Simulation summary

crystal  symmetry  expt.  functional  result
BaPt4Si12  Im-3  -  r²SCAN  interband imaginary permittivity ε″ at 0.5 eV 125; interband imaginary permittivity ε″ at 0.75 eV 67; interband imaginary permittivity ε″ at 1 eV 47; interband imaginary permittivity ε″ at 1.25 eV 26; interband imaginary permittivity ε″ at 1.5 eV 13; interband imaginary permittivity ε″ at 2 eV 10
rhombohedral VCrO3  R3c  -  r2SCAN+U  electron effective mass in the ab plane 6.1 m0; electron effective mass along c 46 m0
monoclinic La3VO8H3  P21/m  -  r2SCAN+U  effective valence band density of states (300 K) 1.8e+21 cm⁻³; energy offset ΔE to the next same-spin valence band 0.00 eV; absolute energy difference between the majority- and minority-spin VBMs 1.85 eV
monoclinic ScCuS2  C2/m  -  r²SCAN  average Bader charge of Cu 0.54 e; average Bader charge of Sc 1.83 e; average Bader charge of S -1.19 e
hexagonal ZnZr5As3  P63/mcm  -  r²SCAN  magnitude of e²qQ/h at the As site 13.8 MHz; As NQR frequency ν_NQR (highest line) 7.30 MHz
orthorhombic Cu3Pd4Sb  Pmma  -  r²SCAN  reflectivity for light of wavelength 450 nm 53 %; reflectivity for light of wavelength 550 nm 56 %; reflectivity for light of wavelength 633 nm 61 %; reflectivity for light of wavelength 650 nm 62 %
perovskite PuCrO3  -  density 9.727 g/cm³ (perovskite, from unit-cell volume)  r2SCAN+U  hull distance 0.0 meV per atom; mass per unit volume 9.97 g/cm^3; E_form (SOC) -2.987 eV/atom
orthorhombic Al2HfSi  Cmcm  -  r²SCAN  magnitude of e²qQ/h at the Al site 1.14 MHz; Al NQR frequency ν_NQR (highest line) 0.321 MHz; zz component of the Si electric-field-gradient tensor in its principal axis system 4.29 ×10²¹ V/m²; ηQ(Si) 0.40
U2SnS6  C2/m  -  r2SCAN+rVV10  electron effective mass m* 11.00 m0
monoclinic Li2Ni3P4O14  P21/c  -  r2SCAN+U  volume dependence of the magnetic moment, ∂ln m/∂ln V -0.01; bulk modulus under hydrostatic loading 90.8 GPa
rhombohedral Ni9Sc2La  R-3m  -  r²SCAN  zz component of the La electric-field-gradient tensor in its principal axis system 4.63 ×10²¹ V/m²; ηQ(La) 0.00; magnitude of e²qQ/h at the La site 23.1 MHz; La NQR frequency ν_NQR (highest line) 4.95 MHz; zz component of the Sc electric-field-gradient tensor in its principal axis system 0.69 ×10²¹ V/m²; ηQ(Sc) 0.00
tetragonal Cr2Ce3N6  I4/mmm  -  r²SCAN  net magnetic moment μ 0.00 μB/atom
orthorhombic Ir3Sc2Si4  Cmce  -  r²SCAN  average imaginary part of the interband relative permittivity (800–2500 nm) 32
orthorhombic PtOF2  Pca21  -  r2SCAN+rVV10  electron effective mass m* 2.20 m0
orthorhombic Cu2Ni2La3Si4  Immm  -  r²SCAN  elastic constant C44 54.9 GPa; elastic constant C55 52.0 GPa; elastic constant C66 51.1 GPa
cubic Ir5NiS8  F-43m  -  r²SCAN  ħω_p 2.91 eV; root-mean-square Fermi velocity 3.22 ×10⁵ m/s; bulk resistivity × electron mean free path 19.7 ×10⁻¹⁶ Ω m²
Nb2Al3  Fdd2  -  r²SCAN  shortest Al–Al distance 2.61 Å; closest Nb–Al contact distance 2.71 Å
orthorhombic Pb2CO6S2  Pnma  -  r2SCAN shifted to the HSE06 gap  real part of the refractive index for E ∥ a at 589 nm 2.05; refractive index at 589 nm for light polarized along b 2.19; nc(589 nm) 2.17
AgBiMo4O14  I4  -  r2SCAN shifted to the HSE06 gap  E_onset (direct absorption, α = 1/μm) 4.27 eV; calculated energy difference ΔE (absorption onset minus band gap) 0.27 eV; E_onset (direct absorption, α = 10/μm) 4.63 eV; direct optical absorption coefficient α at λ = 589 nm 0.00 per μm; ideal solar cell efficiency η (thickness L = 0.5 μm, direct absorption) 0.0 %
tetragonal Rh4Fe3Ge  P4/mmm  -  r²SCAN  volume per atom 13.3 A^3/atom
LiThBr5  C2/c  -  r2SCAN+rVV10  heat of formation -1.81 eV/atom
hexagonal Ni3SrGe2  P63/mmc  -  r²SCAN  elastic constant C11 177 GPa; elastic constant C12 127 GPa; elastic constant C13 43.0 GPa; elastic constant C33 152 GPa; elastic constant C44 42.5 GPa
cubic NaAsF6 (sodium hexafluoroarsenate)  Fm-3m  -  r2SCAN shifted to the HSE06 gap  E_onset (direct absorption, α = 10/μm) 9.15 eV; direct optical absorption coefficient α at λ = 589 nm 0.00 per μm; ideal solar cell efficiency η (thickness L = 0.5 μm, direct absorption) 0.0 %
MgAuBi  F-43m  -  r2SCAN+rVV10  reflectivity for light of wavelength 450 nm 53 %; reflectivity for light of wavelength 550 nm 46 %; reflectivity for light of wavelength 633 nm 43 %; reflectivity for light of wavelength 650 nm 43 %